Simulation summary

r²SCAN run on substitutional Cu on Mo sites at the (112)[11̄0] symmetric tilt grain boundary of C11b-MoSi₂, on the Mo site under the strongest compression, 1 solute/0.82 nm² (remark: not checked against measurements) finished: segregation energy E_seg (zero: solute substituting in bulk MoSi₂, negative: bound) = -0.65 eV
r²SCAN run on S substituting for Si at the coincidence interface of tetragonal MoSi2(110) with Ti-terminated TiN(111), substituting on the most open Si site, one solute atom per 0.71 nm², matched at 4:9 surface cells, rotated by 0.1°, TiN strained by 0.9% and 0.6% (remark: not checked against measurements; an idealized interface, with no sites tried inside the TiN) finished: segregation energy E_seg (zero: solute substituting in bulk MoSi₂, negative: bound) = -0.74 eV